Calculated properties

| formula | space group | case | theory | result |
|---|---|---|---|---|
| tetragonal YSc2GaN4 | P4/mmm, #123 | +1.5% biaxial strain parallel to (001), zero out-of-plane strain | PET-MAD-S 1.6 (machine-learned potential) | energy relative to the unstrained structure 6.079 meV atom⁻¹; mean biaxial stress (tension positive) 5.227 GPa |
| orthorhombic Fe3PtPdNi | Amm2, #38 | +0.8% axial strain in the [100] direction | PBE | length of lattice vector a 2.696 Å; lattice parameter b 7.347 Å; unit-cell parameter c 15.96 Å; crystallographic density Dx 11.09 g/cc; mean nearest-neighbour distance 2.578 Å; d_min(Fe–first shell) 2.529 Å |